First-principles data

According to r²SCAN-D4//ωB97X-D3(BJ), the gas-phase dissociative electron attachment e⁻ + AlHBr → AlH⁻ + Br (remark: not checked against measurements) has a thermodynamic threshold energy at 0 K of 2.92 eV.

According to CCSD(T)//ωB97X-D3(BJ), the GeCl(OH)2⁺ + Cl + 2e⁻ channel in electron ionization of gaseous GeCl2(OH)2 (remark: not checked against measurements) has a thermodynamic threshold energy at 0 K of 11.97 eV.

According to r²SCAN-D4//ωB97X-D3(BJ), the gas-phase dissociative electron attachment e⁻ + GeCl2(NEt2) → GeCl(NEt2)⁻ + Cl (remark: not checked against measurements) has a thermodynamic threshold energy at 0 K of 1.59 eV.

According to B2GP-PLYP-D3(BJ)//ωB97X-D3(BJ), the gas-phase dissociative electron attachment e⁻ + Sn(vinyl) → Sn + C2H3⁻ (remark: not checked against measurements; an atom's spin-orbit lowering may be too small) has a thermodynamic threshold energy at 0 K of 2.09 eV.